Computed values

reaction star-C4* → CCC* + C* on Co/Si-terminated CoSi(100), star-C4: three bare carbon atoms around a fourth / harmonic transition-state theory on r2SCAN+rVV10//rev-vdW-DF2 (remark: the same calculation in rev-vdW-DF2 missed its lab check on barriers; the slab's lower magnetic state isn't used) / log10 k$_{fwd}$ (s⁻¹) at 200 °C -1.8 / log10 k$_{fwd}$ (s⁻¹) at 300 °C 0.9 / log10 k$_{fwd}$ (s⁻¹) at 400 °C 2.8